monoclinic hafnium(IV) oxide, interstitial Ru (Ru_{i}), net spin 1 μB at charge +1 and 0 μB at charge 0 by HISS -> mass-weighted displacement ΔQ between the charge states (+1/0) 2.47 amu^½ Å, largest displacement of an atom between the charge states (+1/0) 0.14 Å